Simulation summary

Formula	Space group	System	Functional	Remark	Result
PdCs2Sb2	C2/c, no. 15	-	HSEsol	-	calculated widest gap near the Fermi level 1.288 eV; calculated gap between filled and empty levels 1.288 eV
Cd6STe5	P3m1, no. 156	Ag incorporated on the Cd sublattice (AgCd) (site 4 of 6), 1 in 18	vdW-DF-cx	doubtful: the moment doesn't fit the electron count, so bands are partly filled on this k-mesh	net spin moment of the cell 0.552 μB; largest spin moment on one atom 0.049 μB
TcCoCl6	P-31m, no. 162	neutral H at an interstitial site (H_i), 24-atom cell	r2SCAN+rVV10	doubtful	calculated widest gap near the Fermi level 0.540 eV; calculated gap between filled and empty levels 0.221 eV
SrYZn2Ga2	P-3m1	neutral Ga-on-Zn antisite, 24-atom cell	PBEsol	-	density of states within about 0.4 eV of the Fermi level 0.390 states/eV per atom
Mo4AlSi3Ge4	Imm2	-	r2SCAN+rVV10	-	formation energy -0.28 eV/atom
Rh2Mg2Sr(100)	P4/mbm, no. 127	11.6 Å film	rMGGAC	-	density of states within about 0.2 eV of the Fermi level 0.550 states/eV per atom
MgGa8	I4/mmm	-	PBEsol	-	density 6.028 g/cm³; mean distance to the nearest neighbour 2.883 Å; lattice constant a 8.945 Å; lattice constant c 4.008 Å; mean distance from Ga to its 12 nearest neighbours 2.931 Å
Hg3Ca5	Fmmm, no. 69	Ga incorporated on the Hg sublattice (GaHg) (9-fold site), 1 in 12	r2SCAN	-	density of states within about 0.4 eV of the Fermi level 0.823 states/eV per atom
gamma-Ti3O5	C2/c	Cd substituting for Ti (site 1 of 2), 1 in 12	BEEF-vdW	-	density of states within about 0.4 eV of the Fermi level 0.668 states/eV per atom
Zr2HfSe3Te3	-	Br incorporated on the Te sublattice (BrTe) (site 3 of 3) in a sheet, 1 in 9	PET-OMAD-S (machine-learned potential)	-	substitution energy -1.02 eV
K2InBiCl6	R3	neutral K interstitial, 30-atom cell	PBEsol	-	net spin moment of the cell 1 μB; largest spin moment on one atom 0.340 μB
BiAg5Pd6(010)	Cmmm, no. 65	12.5 Å film	r2SCAN+rVV10	-	density of states within about 0.2 eV of the Fermi level 0.258 states/eV per atom
Sn2Hf2S5Se3	P3m1, no. 156	neutral vacancy on the S sublattice (VS) (site 5 of 5), 48-atom cell, from the pure elements	PET-OMat-S (machine-learned potential)	doubtful: it includes the strain energy of another functional's geometry	formation energy 3.61 eV
Ag2Au4La	I4/mmm, no. 139	Pb incorporated on the Ag sublattice (PbAg), 25% Pb	r2SCAN	-	lattice constant a 7.273 Å; lattice constant c 5.516 Å; mean distance from the doped site to its 10 nearest neighbours 2.969 Å; change in volume per atom 3.092 %
Ag4Y3LaO4	I4mm, no. 107	-	SevenNet-l3i5 (machine-learned potential)	-	bulk modulus 73 GPa
NbTi4Zr2N7	Immm, no. 71	Mn incorporated on the Ti sublattice (MnTi) (site 1 of 2), 25% Mn	r2SCAN	-	lattice constant a 3.100 Å; lattice constant b 4.372 Å; lattice constant c 21.82 Å; mean distance from the doped site to its 6 nearest neighbours 2.222 Å; change in volume per atom 1.171 %